Simulation summary

Q: What does r2SCAN+rVV10 give for the (100) LuPS₄ surface in P2₁/c (S termination above S and S, from the bulk band edges)?
A: The IP is 6.67 eV.